Calculated properties

When trigonal Ca2AuZn6 in P-3m1, No. 164 is calculated with r2SCAN meta-GGA, the ρλ product along the least favorable axis is 14.4 ×10⁻¹⁶ Ω m². When rhombohedral ordered Hf0.25Zr0.75Co2 in R3m, No. 160 is calculated with r2SCAN meta-GGA, the atomic volume is 13.9 Å³ per atom. When tetragonal Cs2KHfOF5 in I4mm, No. 107 is calculated with r2SCAN+SOC, the band gap E_g including spin-orbit coupling (r2SCAN) is 5.46 eV. We ran r2SCAN meta-GGA on Fe2Co5 in C2/m and found that its net magnetic moment μ is 2.18 μB/atom. We ran r2SCAN meta-GGA on rhombohedral PdGeF6 in R-3, No. 148 and found that its rate of change of the band gap with pressure is 19.0 meV/GPa, its calculated hydrostatic deformation potential of the gap (dE_g/dlnV) is -0.65 eV, its calculated rate of change of the minimum vertical gap with the natural logarithm of volume is -0.88 eV, its logarithmic volume derivative of the magnetic moment is -0.04 and its incompressibility K is 34.3 GPa. When CaLa2Ga3 in P4/mmm is calculated with r2SCAN meta-GGA, the shortest Ca–Ga bond length is 3.14 Å and the shortest La–Ga bond length is 3.28 Å. We ran r2SCAN meta-GGA on tetragonal Sc5SnS4 in I4/m, No. 87 and found that its R(450 nm) is 39 %, its R(550 nm) is 40 %, its R(633 nm) is 36 % and its R(650 nm) is 35 %. We ran r2SCAN meta-GGA on Co7Pt6 in R-3m and found that its logarithmic volume derivative of the magnetic moment is 0.32 and its incompressibility K is 228 GPa. When tetragonal Sc5Ni2Ir in I4/mcm, No. 140 is calculated with r2SCAN meta-GGA, the free-carrier plasma energy without interband screening is 2.13 eV, the smallest principal Drude plasma energy ħω_p is 1.80 eV, the lowest plasmon frequency is 12.62 eV, the α_s (opaque sample) is 45 %, the visible light transmission (VLT) through a 10 nm film is 28 % and the hyperbolic bandwidth is 0.00 eV. When Sc5As3 in Pnma is calculated with r2SCAN meta-GGA, the formation enthalpy is -1.24 eV per atom. When LaCr4Am3O12 in Pm is calculated with r2SCAN+U, the electron density-of-states effective mass is 3.8 m₀, the conduction band effective density of states N_c at 300 K is 1.8e+20 cm⁻³, the ΔE to next CB (same spin) is 0.06 eV, the energy separation to the opposite-spin conduction band minimum is 1.60 eV, the m_h is 4.4 m₀ and the hole DOS mass m_dh is 3.0 m₀. When monoclinic C15H16BrNO4 in P21, No. 4 is calculated with r2SCAN+rVV10 shifted to the HSE06 gap, the static index of refraction (electronic only) is 1.70, the high-frequency relative permittivity is 2.88, the RI at 589 nm is 1.73, the static electronic birefringence is 0.096, the Δn at 589 nm is 0.106 and the Abbe coefficient is 32. When tetragonal RbInPo2 in I4/mcm, No. 140 is calculated with r2SCAN+rVV10, the energy spacing of the two uppermost valence bands is 0.00 eV. We ran r2SCAN meta-GGA on monoclinic Ca2Ir2Zn3Ga in Cm, No. 8 (remark: metallic, and in good metals electrons carry most of the heat) and found that its ratio of bulk modulus to shear modulus is 2.16, its speed of sound (longitudinal) is 3.37 km/s, its v_t is 1.80 km/s, its mean acoustic wave velocity is 2.02 km/s, its Debye characteristic temperature is 225 K and its amorphous limit of the lattice thermal conductivity is 0.55 W m⁻¹ K⁻¹. When MnAl2Br2Cl6 in C2/m is calculated with r2SCAN+U+rVV10, the net magnetic moment μ is 0.00 μB/atom. When tetragonal ordered Ta2.5Nb0.5Sn in P-4m2, No. 115 is calculated with r2SCAN meta-GGA, the DOS at the Fermi level (SOC included) is 1.16 per eV per atom.